Calculated properties

1. CrO3V [R3c, #161]: hybrid DFT (HSE06) maximum site-projected spin moment 2.344 μ_B
2. Ta3N5 [Imm2], +3% biaxial strain in the (001) plane, other dimensions held: DFT-PBEsol electron effective mass m* 0.45 m0
3. Al2CNZr4 [P-3m1, #164]: PET-OMAD-S (machine-learned potential) lowest Γ-point phonon frequency excluding acoustic modes (imaginary reported as negative) 67.67 cm⁻¹
4. CsRbAg4I6 [Amm2], -2.4% uniaxial strain along [010]: DFT-PBEsol electron effective mass m* 0.25 m0